Calculations on As2 Ge2 Te5 in P3m1 (P3m1 order with 14% unlike pairs) with vdW-DF yield an electronic DOS in a window of about ±0.4 eV centered on the Fermi energy of 0.280 states/eV per atom. With PBE+D3(BJ), we obtain for simple cubic Sn an electronic DOS in a window of about ±0.4 eV centered on the Fermi energy of 0.555 states/eV per atom and an ω$_{max}$(Γ) of the simulation cell of 119.8 1/cm. With DFT-PBE, we obtain for Pt7NiGeSi7 in Pm (+2.4% uniaxial strain along [010], other dimensions held) an electronic DOS in a window of about ±0.4 eV centered on the Fermi energy of 0.283 states/eV per atom, a total energy per atom referenced to zero strain of 5.858 meV/atom and a longitudinal stress in uniaxial tension (+) or compression (−) of 5.227 GPa. With DFT (r2SCAN), we obtain for Ge3 Si7 Sn4 in R3m (at 1.5 GPa) (remark: doubtful) an electronic DOS in a window of about ±0.4 eV centered on the Fermi energy of 0.095 states/eV per atom. Calculations on Ba3 Hf1 S9 Sn2 in Cmmm with DFT-PBE (remark: doubtful) yield an electronic DOS in a window of about ±0.4 eV centered on the Fermi energy of 0.251 states/eV per atom. Calculations on NbGeO4 in P2/c with DFT-PBEsol yield an electronic DOS in a window of about ±0.4 eV centered on the Fermi energy of 0.273 states/eV per atom. With DFT (r2SCAN), we obtain for Hf3 Nb1 O8 in P2/m (+3% uniaxial strain along [010]) (remark: doubtful) an electronic DOS in a window of about ±0.4 eV centered on the Fermi energy of 0.270 states/eV per atom and a total energy per atom referenced to zero strain of 11.60 meV/atom. Calculations on Hf1 O10 Si1 W2 in Pmm2 (on the lattice of HfGeW2O10) with DFT-PBEsol (remark: doubtful) yield an electronic DOS in a window of about ±0.4 eV centered on the Fermi energy of 0.078 states/eV per atom. With DFT (r2SCAN), we obtain for Hf3 N8 Zr5 in P$\bar{6}$m2 an electronic DOS in a window of about ±0.4 eV centered on the Fermi energy of 0.243 states/eV per atom. With vdW-DF2, we obtain for O8 Ru1 Ta3 in R$\bar{3}$ (remark: doubtful: the average over energy may be far from the value at the Fermi level itself, and can even change the other way) an electronic DOS in a window of about ±0.4 eV centered on the Fermi energy of 0.469 states/eV per atom. Calculations on S4 Se4 Sn3 V1 in P$\bar{3}$m1 with PBE+D3(BJ) yield an electronic DOS in a window of about ±0.4 eV centered on the Fermi energy of 0.253 states/eV per atom, a spin polarisation of the electronic states near the Fermi level of 67.27 % and a largest local magnetic moment (spin contribution) of 1.286 μ_B. With DFT-PBEsol, we obtain for Ag5 Ni1 Sn2 in Pmmn (+1.6% biaxial strain in the (100) plane, other dimensions held) an electronic DOS in a window of about ±0.4 eV centered on the Fermi energy of 0.401 states/eV per atom, a total energy per atom referenced to zero strain of 5.935 meV/atom and a mean in-plane normal stress in the tension-positive convention of 3.366 GPa. With WC, we obtain for SbB2N3 in P3m1 (on the lattice of AlB2N3) an electronic DOS in a window of about ±0.4 eV centered on the Fermi energy of 0.103 states/eV per atom. Calculations on Nb1 O8 Ta1 Zr2 in P$\bar{4}$m2 (at 2.5 GPa) with DFT-PBE (remark: doubtful) yield an electronic DOS in a window of about ±0.4 eV centered on the Fermi energy of 0.520 states/eV per atom. With DFT-PBEsol, we obtain for Sc2NbVAl4Sb4 in C222 (-1.6% biaxial strain in the (010) plane) an electronic DOS in a window of about ±0.4 eV centered on the Fermi energy of 0.541 states/eV per atom, a total energy per atom referenced to zero strain of 7.146 meV/atom and a mean in-plane normal stress in the tension-positive convention of -3.769 GPa. With DFT-PBEsol, we obtain for Co7 Ge3 Si3 Ti4 in R3m (at 2 GPa) an electronic DOS in a window of about ±0.4 eV centered on the Fermi energy of 0.741 states/eV per atom. Calculations on Ag3 In8 Ni1 in C2 (-0.5% uniaxial strain along [001]) with DFT-PBE (remark: doubtful) yield an electronic DOS in a window of about ±0.4 eV centered on the Fermi energy of 0.370 states/eV per atom. Calculations on Ge2 S8 Ti1 Zr1 in Immm with DFT-PBEsol yield an electronic DOS in a window of about ±0.4 eV centered on the Fermi energy of 0.238 states/eV per atom. With r2SCAN+D3(BJ), we obtain for Hf1 S3 Se7 Ti4 in P3m1 (-2.4% biaxial strain in the (0001) plane) an electronic DOS in a window of about ±0.4 eV centered on the Fermi energy of 0.203 states/eV per atom, a total energy per atom referenced to zero strain of 13.26 meV/atom and a mean in-plane normal stress in the tension-positive convention of -3.913 GPa. Calculations on Cl9 Cs1 W3 in P$\bar{3}$ (+0.8% biaxial strain in the (0001) plane) with DFT-PBEsol (remark: doubtful: the average over energy may be far from the value at the Fermi level itself, and can even change the other way) yield an electronic DOS in a window of about ±0.4 eV centered on the Fermi energy of 0.413 states/eV per atom. Calculations on C5 Pb6 in C2/m (on the lattice of Sn6C5) with vdW-DF-cx yield an electronic DOS in a window of about ±0.4 eV centered on the Fermi energy of 0.355 states/eV per atom. With DFT (r2SCAN), we obtain for Ba2 Cu3 O8 Y1 in P4/mmm (-0.75% biaxial strain in the (100) plane) an electronic DOS in a window of about ±0.4 eV centered on the Fermi energy of 0.444 states/eV per atom, a total energy per atom referenced to zero strain of 0.957 meV/atom and a mean in-plane normal stress in the tension-positive convention of -1.523 GPa. With DFT-PBE, we obtain for Fe1 Pt3 in P4/mmm (+3.6% biaxial strain in the (001) plane, other dimensions held) an electronic DOS in a window of about ±0.4 eV centered on the Fermi energy of 1.056 states/eV per atom, a largest local magnetic moment (spin contribution) of 3.375 μ_B, a total energy per atom referenced to zero strain of 52.43 meV/atom and a mean in-plane normal stress in the tension-positive convention of 14.19 GPa. Experiment gives unstrained Fe1 Pt3 (Pm-3m) an ordered moment of 3.3 μB (for Fe). With PBE+D3(BJ), we obtain for Mo2 S5 Se3 Ta2 in Pm (-1% biaxial strain in the (001) plane) (remark: doubtful) an electronic DOS in a window of about ±0.4 eV centered on the Fermi energy of 0.468 states/eV per atom.